When FeCo$_{2}$Ga (Fm-3m, #225) is calculated with WC, the density of states within about 0.4 eV of the Fermi level is 0.523 states/eV per atom, the spin polarisation near the Fermi level is -18.16 % and the largest spin moment on one atom is 2.647 μB.